Computed values

Formula	Case	Method	Remark	Defect-induced band shift relative to the Fermi level in cation plane 1 [eV]	Defect-induced band shift relative to the Fermi level in cation plane 2 [eV]	Defect-induced band shift relative to the Fermi level in cation plane 3 [eV]	Defect-induced band shift relative to the Fermi level in cation plane 4 [eV]	Defect-induced band shift relative to the Fermi level in cation plane 5 [eV]	Defect-induced band shift relative to the Fermi level in cation plane 6 [eV]
polar Pca2_1 Hf₀.₅Zr₀.₅O₂(111) slab between the (0001) faces of two ruthenium electrodes shorted together	6 cation planes thick, ordered alloy, hcp Ru strained to fit the film, abrupt single-domain model, polarization counted from cubic fluorite, polarized from bottom to top, with one added O atom just above cation plane 1 from the bottom (by its place in the cubic fluorite), one per 45 Å², neutral cell, planes counted from the interface that the polarization points away from	r2SCAN+rVV10	not checked against measurements; the defect is spread over several sites	0.30	0.38	0.43	0.29	0.16	0.04
polar Pca2_1 Hf₀.₅Zr₀.₅O₂(001) slab between the (110) faces of two molybdenum electrodes shorted together	8 cation planes thick, ordered alloy, bcc Mo strained to fit the film, abrupt single-domain model, polarization counted from cubic fluorite, polarized from bottom to top, with one O vacancy between cation planes 2 and 3 from the bottom, on a site that is threefold in the bulk, one per 79 Å², neutral cell, planes counted from the interface that the polarization points away from	r2SCAN+rVV10	not checked against measurements	-0.20	-0.54	-0.52	-0.40	-0.28	-0.20